DFT results

vacant O site near the boundary between non-crystalline HfO2 and non-crystalline In2O3, a-HfO2 side of interface 1, d = 1.0 Å by HSE (remark: one site in one model; one charge is only metastable; a lower structure may be missing; this method missed its lab check) => (+2/+1) charge transition level above the VBM of amorphous In2O3 3.12 eV, (+2/0) charge transition level above the VBM of amorphous In2O3 3.00 eV